Calculated properties

r2SCAN meta-GGA run on alpha-Al2O3 (space group R-3c), Ca_{i} center (remark: with the framework broken) finished: binding energy of a single interstitial Ca atom = -10.53 eV
r2SCAN meta-GGA run on Sc5S7 (space group C2/m), Ca_{i} center (remark: with the framework broken) finished: binding energy of a single interstitial Ca atom = -0.96 eV